Computed values

bare Mo(110) slab, surface Mo atom (bonded to 10 Mo, and to C of the adsorbate; level with the adsorbate-free surface's top heavy atom) beside intact adsorbed Mo(C6H6)2, adsorption density 0.89 nm⁻² / r²SCAN on r²SCAN+rVV10 geometries (remark: partly dissociated, with a bond stretched by over 18%; at best metastable, as a reacted form is lower) / Bader charge of Mo (ground state) 0.14 e / Bader charge of Mo (with the core hole, counting its charge) -0.30 e